DFT results

Q: What does DFT-r2SCAN give for InCo2Hf2 (Immm)?
A: The unscreened Drude ħω_p is 3.40 eV, the unscreened plasma energy (minimum over polarisation directions) is 2.70 eV, the lowest plasmon energy is 14.74 eV, the fraction of incident sunlight absorbed by an opaque specimen is 43 %, the luminous transmittance of a 10 nm thick film is 23 % and the hyperbolic bandwidth is 0.00 eV.

Q: What does DFT-r2SCAN give for Ir2PaCa2 (C2/c)?
A: The unscreened Drude ħω_p is 1.99 eV, the unscreened plasma energy (minimum over polarisation directions) is 1.64 eV, the lowest plasmon energy is 13.32 eV, the fraction of incident sunlight absorbed by an opaque specimen is 50 %, the luminous transmittance of a 10 nm thick film is 27 % and the hyperbolic bandwidth is 0.00 eV.

Q: What does DFT-r2SCAN give for Pt6PdSb (P4/mmm)?
A: The unscreened Drude ħω_p is 4.33 eV, the unscreened plasma energy (minimum over polarisation directions) is 4.23 eV, the lowest plasmon energy is 23.76 eV, the Q_LSP (−ε′/ε″) at 633 nm is 0.34, the fraction of incident sunlight absorbed by an opaque specimen is 33 % and the luminous transmittance of a 10 nm thick film is 17 %.

Q: What does r2SCAN+rVV10 give for Rh2AsTe (P4mm)?
A: The unscreened Drude ħω_p is 3.61 eV, the unscreened plasma energy (minimum over polarisation directions) is 1.36 eV, the lowest plasmon energy is 19.64 eV, the fraction of incident sunlight absorbed by an opaque specimen is 53 %, the luminous transmittance of a 10 nm thick film is 19 % and the hyperbolic bandwidth is 0.08 eV.

Q: What does DFT-r2SCAN give for CuNi2Ta (I4/mmm)?
A: The unscreened Drude ħω_p is 2.63 eV, the unscreened plasma energy (minimum over polarisation directions) is 2.21 eV, the lowest plasmon energy is 15.28 eV, the fraction of incident sunlight absorbed by an opaque specimen is 46 %, the luminous transmittance of a 10 nm thick film is 16 % and the hyperbolic bandwidth is 0.00 eV.

Task: estimate the DFT-r2SCAN result for AlAgPdSc (F-43m).
Answer: unscreened Drude ħω_p 5.02 eV, lowest plasmon energy 12.74 eV, Q_LSP (−ε′/ε″) at 633 nm 0.88, fraction of incident sunlight absorbed by an opaque specimen 40 %, luminous transmittance of a 10 nm thick film 49 % and average interband ε₂ between 800 and 2500 nm 31

Task: estimate the DFT-r2SCAN result for Cu2Sn (Fd-3m).
Answer: unscreened Drude ħω_p 7.36 eV, lowest plasmon energy 14.41 eV, Q_LSP (−ε′/ε″) at 633 nm 0.73, fraction of incident sunlight absorbed by an opaque specimen 25 %, luminous transmittance of a 10 nm thick film 15 % and average interband ε₂ between 800 and 2500 nm 42

Q: What does DFT-r2SCAN give for InZn2MgAc (I-4m2)?
A: The unscreened Drude ħω_p is 4.54 eV, the lowest plasmon energy is 11.57 eV, the fraction of incident sunlight absorbed by an opaque specimen is 41 %, the luminous transmittance of a 10 nm thick film is 21 %, the hyperbolic bandwidth is 0.00 eV and the average interband ε₂ between 800 and 2500 nm is 32.

Task: estimate the DFT-r2SCAN result for Mg2BaSi2 (P4/nmm).
Answer: unscreened Drude ħω_p 3.13 eV, unscreened plasma energy (minimum over polarisation directions) 0.70 eV, lowest plasmon energy 12.05 eV, fraction of incident sunlight absorbed by an opaque specimen 55 %, luminous transmittance of a 10 nm thick film 26 % and hyperbolic bandwidth 0.19 eV

Task: estimate the DFT-r2SCAN result for ScCo2Sb (Fm-3m).
Answer: unscreened Drude ħω_p 2.80 eV, lowest plasmon energy 18.00 eV, fraction of incident sunlight absorbed by an opaque specimen 53 %, luminous transmittance of a 10 nm thick film 14 % and average interband ε₂ between 800 and 2500 nm 6.2

Task: estimate the DFT-r2SCAN result for Ga2RhCa6 (P-62m).
Answer: unscreened Drude ħω_p 2.47 eV, unscreened plasma energy (minimum over polarisation directions) 1.94 eV, lowest plasmon energy 11.10 eV, Q_LSP (−ε′/ε″) at 633 nm 0.70, fraction of incident sunlight absorbed by an opaque specimen 38 % and luminous transmittance of a 10 nm thick film 39 %

Q: What does DFT-r2SCAN give for PtNiV6 (Pm-3)?
A: The unscreened Drude ħω_p is 2.47 eV, the unscreened plasma energy (minimum over polarisation directions) is 2.26 eV, the lowest plasmon energy is 11.41 eV, the Q_LSP (−ε′/ε″) at 633 nm is 0.27, the fraction of incident sunlight absorbed by an opaque specimen is 33 % and the luminous transmittance of a 10 nm thick film is 13 %.